crystal & symmetry & case & theory & remark & result \\
\hline
RuSiZr & P-62m & uniaxially strained by +4.5% along [11-20], zero transverse strain & DFT-PBEsol & doubtful: the k-mesh, or the interpolation on it, may be too coarse & optical reflectance for 589 nm light 54.68 %; refractive index n (λ = 589 nm) 4.098; optical constant k at λ = 589 nm 3.191 \\
FH$_7$Lu$_8$O$_8$ & R3m & at a pressure of 10 GPa & DFT-r2SCAN & - & theoretical bandgap 3.5 eV \\
MgZnPb4Sn2Se4S4 & Pm & at 4 GPa & PET-MAD-S 1.6 (machine-learned potential) & - & average volume per atom 24 Å³ per atom \\
CCuPS & Cm & - & DFT-r2SCAN & - & average volume per atom 19 Å³ per atom \\
Al$_3$PdSr & I4mm & - & DFT-HSE06 & without LO-TO splitting & highest-frequency Γ mode without LO–TO splitting 287 1/cm \\
ordered In$_{0.5}$Ga$_{0.5}$P$_{0.5}$Sb$_{0.5}$ & R3m & [11-20] axis strained uniaxially by +1.5% & DFT-PBEsol & - & average volume per atom 27 Å³ per atom \\
FeIr4 & C2/m & -3% biaxial strain in the (001) plane & DFT-PBEsol & - & longest Fe–neighbour distance in the first coordination sphere 2.713 Å; out-of-plane strain normal to (001) 2.313 % \\
P$_4$SY$_5$ & Immm & - & DFT-r2SCAN & - & density of states within about 0.2 eV of the Fermi energy 0.176 states/eV per atom; G$_H$ 65.20 GPa; Hill Young's modulus E$_H$ 158.1 GPa; ν (Hill average) 0.213; polycrystalline longitudinal sound velocity 6.361 km/s; polycrystalline shear wave velocity 3.842 km/s \\